compound & symmetry & system & theory & remark & result \\
\hline
3C-SiC & F$\bar{4}$3m & carbon–oxygen defect pair (C$_{\mathrm{Si}}$–O$_{\mathrm{C}}$), 3C polytype, charge +1, C3v symmetry, local vibrational mode: the 2nd highest of 2, mostly of atoms other than the defect's C and O, 2-fold degenerate, in a phonon gap & DFT (r2SCAN) & its lab check passed, but had no case like this & harmonic wavenumber 706 cm⁻¹ \\
amorphous indium-gallium oxide (3:1 In:Ga) & - & O atom (bonded to 3 In and 1 Ga; 3.61 Å from the defect) at an O vacancy (charge 0; the missing O was bonded to 3 In and 1 Ga; nearest metals In at 1.7 Å, In at 2.0 Å, Ga at 2.4 Å, In at 2.7 Å and In at 3.6 Å) & DFT (r2SCAN) & not checked against measurements; a learned potential made the glass; with the core hole its sign may differ & initial-state O 1s binding energy relative to the average for oxygen in the defect-free film 0.35 eV; O 1s binding energy shift in the initial-state approximation, relative to the same atom without the defect -0.21 eV \\
hydrogenated amorphous silicon carbide (SiC:H) with 42% H (modelled as Si40C44H60) & - & one Xe atom, at one cell's bottleneck, in a ring of 9 Si and 9 C atoms, centred 1.31 Å from the nearest atom of the undisturbed glass, closest contact Xe to H 2.27 Å & PBE0-D3(BJ) on r2SCAN+rVV10 geometries & not checked against measurements; the glass is a bond-switching model & bottleneck energy of the easiest permeation path through the glass, relative to the permeant in vacuum 3.33 eV; bottleneck energy of the easiest diffusion path through the glass, relative to the most stable site 3.80 eV \\
ZnSe (F-43m) with Cl on 3.12% of the Se sites (6.9×10²⁰ cm⁻³) & - & periodic array of neutral dopants, at the undoped r2SCAN lattice, no spin-orbit coupling & TASK on r2SCAN geometries & not checked against measurements & free-electron count per dopant 1 \\
cyclo[C(CHCH$_{3}$)CHCHCHCH]* → cyclo[C(CHCH$_{2}$)CHCHCHCH]* + H* step on NiSi(010) (mixed Ni/Si termination, axes b < a < c) & - & - & rev-vdW-DF2 & not checked against measurements & reaction energy for separately adsorbed reactants and products -0.02 eV \\
reaction Ru(CH2CHCHCH2)(PhEt)* → Ru(cyclo[C(CHCH3)CHCHCHCHCH])(CH2CHCHCH2)* + H* on Ru(0001) & - & PhEt: ethylbenzene & harmonic transition-state theory on RPBE//rev-vdW-DF2 & an adsorbate's ring lies on the surface, and has nearly left its metal; the barrier may be far too high, as the path may not begin at the reactant's lowest pose & log10 of the backward rate constant in site⁻¹ s⁻¹ at 300 °C and unit coverages 2.2 \\
Ta4N3 & I4/mmm & Ir on N's site, vacancy-ordered rock-salt structure, the lowest of the inequivalent sites & optB86b-vdW on r2SCAN geometries & not checked against measurements & heat of solution of iridium (references: bulk Ir, N$_{2}$) 7.22 eV \\
gaseous La(allyl)3⁺ & - & doublet, cation of: tris(allyl)lanthanum & ωB97X-D3(BJ) & - & ZPE 5.628 eV \\
monoclinic HfO$_{2}$ & P2$_{1}$/c & fluorine–lutetium defect pair (F$_{\mathrm{O}}$–Lu$_{\mathrm{Hf}}$), ground-state structure at each charge state q & hybrid DFT (HSE06) & not checked against measurements & lowest eigenvalue of the elastic dipole tensor in charge state 0 (positive for lattice expansion) 3.7 eV; intermediate principal elastic dipole component, charge 0 (sign convention: positive = expansive) 6.3 eV; largest principal value of the elastic dipole tensor in charge state 0 (positive for lattice expansion) 9.6 eV \\
Mo$_{2}$C & Pbcn & ζ-Fe$_{2}$N type, a < c < b, shear system (010)[100] with the other five stress components relaxed & DFT (r2SCAN) & - & true (Cauchy) shear stress when sheared by 1.4% 2.65 GPa; true (Cauchy) shear stress when sheared by 3.5% 6.56 GPa; true (Cauchy) shear stress when sheared by 7% 12.7 GPa; true (Cauchy) shear stress when sheared by 10.5% 18.0 GPa; true (Cauchy) shear stress when sheared by 14% 21.9 GPa \\
Pt & Fm$\bar{3}$m & kink in the {100}-microfaceted close-packed step (A step) on the (111) surface, stepped and kinked (659) surface, not reconstructed, inter-kink distance = 9.7 Å, terrace width = 9.1 Å, at the Pt site coordinated by 6 atoms within 3.32 Å & DFT (PBEsol) & - & outward displacement from the bulk position normal to the vicinal surface -0.23 Å; average bond length change relative to bulk -3.9 %; mean energy of the filled d states (E$_{F}$ set to zero) -2.56 eV \\
amorphous In-Ga-Zn oxide (In:Ga:Zn = 2:1:2) & - & O atom (bonded to 1 In, 1 Ga and 1 Zn; 2.97 Å from the defect) at an O vacancy holding one H (charge +1; as H on metal; the missing O was bonded to 1 In, 1 Ga and 1 Zn; nearest metals Ga at 1.7 Å, In at 2.3 Å, Zn at 2.4 Å, In at 3.3 Å and Zn at 3.3 Å) & HSE06 on r2SCAN geometries & such values missed their lab check; a learned potential made the glass & electric quadrupole coupling constant C_Q of the O-17 nucleus 4.32 MHz \\
H$_{3}$O⁺-mediated Ge–O bond hydrolysis in Ge(OH)$_{3}$–OGe(OH)$_{3}$ (GeO$_{2}$ cluster model) in aqueous solution & - & 4 extra explicit H2O, [etchant] = 1 M, associative pathway & ωB97M-V/SMD//B3LYP-D4 & this method missed its lab check; probably too high, as the hydronium must stay beside the bond & electronic energy ΔE of the prereaction complex referenced to the free reactants -58.4 kJ/mol; electronic energy change from the separated reactants to the first transition state (forming the Ge-O bond) -43.2 kJ/mol; electronic energy of INT1 (adduct) relative to the isolated reactants -54.4 kJ/mol; electronic energy of the hydrogen-transfer transition state (TS2) referenced to the infinitely separated reactants -32.9 kJ/mol; electronic energy of the second intermediate (adduct) relative to the isolated reactants -36.9 kJ/mol; electronic energy of the third transition state (hydrogen transfer) with respect to the separated reactants -26.6 kJ/mol \\
a Ge dangling bond (backed by two Si and one Ge) near the interface of SiO2 on relaxed Si0.25Ge0.75(001) & - & 1.4 Å into the Si0.25Ge0.75 from interface 1, total charge +1, reaction: Ge-H → bare Ge + H in a nearby bond & r2SCAN + harmonic transition-state theory & one path at one site in one model; only H's modes are counted; no tunnelling; the same calculation in HSE06 missed its lab check & reverse H/D kinetic isotope effect at 125 °C 1.7; reverse H/D kinetic isotope effect at 400 °C 1.5 \\
HfO$_{2}$/SiO$_{2}$ on (001) Si$_{0.5}$Ge$_{0.5}$ coherently strained to silicon & - & Ge atom (bonded to 3 Si at 2.37 to 2.40 Å and 1 Ge at 2.40 Å; 6.1 Å from the defect's centre; 7.4 Å into the Si0.5Ge0.5 from the Si0.5Ge0.5/SiO2 interface at the channel's upper face) at interstitial H (charge -1; 7.2 Å into the Si0.5Ge0.5 from the Si0.5Ge0.5/SiO2 interface at the channel's upper face) in a stack & HSE06 ΔSCF & atoms' shifts narrowly missed their lab check; one small model of the interface; the alloy is an ordered stand-in & XPS binding-energy shift of Ge 2p from the same atom's defect-free value -0.19 eV \\
rutile TiO$_{2}$ & P4$_{2}$/mnm & mercury substituting for titanium, total spin moment of 1 μB in the +1 charge state and 0 μB in the 0 charge state & HISS + one-dimensional multiphonon theory with HSE06 coupling & one charge is never the lowest (negative U); depends on the cell's size; other routes probably dominate; such values missed their lab check badly, and real capture can be far faster & electron capture cross-section σ$_{n}$ at 300 K via direct multiphonon emission, defect charge q = +1 before capture 4.2e-21 cm² \\